Calculated properties

1. barium niobium nickel arsenide BaNbNiAs2 in No. 119, neutral As vacancy (VAs), 25-atom supercell, elemental reference states: MACE-MPA-0 (machine-learned potential) formation energy 2.80 eV
2. sodium lutetium chloride Na3LuCl6 in No. 146, neutral Cl vacancy (VCl) (site 1 of 2), 30 atoms per supercell: TASK net spin moment of the cell 1 μB, largest spin moment on one atom 0.203 μB